harmonic transition-state theory on rev-vdW-DF2 run on surface reaction Al(CH3)2(ads) + MoO2I2(ads) → Al(CH3)2I(ads) + MoO2I(ads) on Mo(321) (remark: this method missed its lab check on barriers; the barrier may be too low, as DFT didn't follow the whole path; only an estimate, as no saddle converged) finished: base-10 logarithm of the per-site forward rate constant in s⁻¹ at 200 °C and unit coverages = 6.8, base-10 logarithm of the per-site forward rate constant in s⁻¹ at 300 °C and unit coverages = 7.7, base-10 logarithm of the per-site forward rate constant in s⁻¹ at 400 °C and unit coverages = 8.4
r²SCAN run on amorphous form of InGaZnO4, O atom (bonded to 2 In and 2 Zn; 2.68 Å from the defect) at interstitial H (charge -1; as H on metal; nearest metals Zn at 1.7 Å, In at 1.8 Å, Zn at 2.8 Å, In at 2.8 Å and Ga at 2.9 Å) (remark: such values missed their lab check; a learned potential made the glass; usually not the lowest form at this charge) finished: ¹⁷O NMR quadrupolar coupling parameter C_Q = 3.45 MHz, EFG asymmetry parameter η = 0.07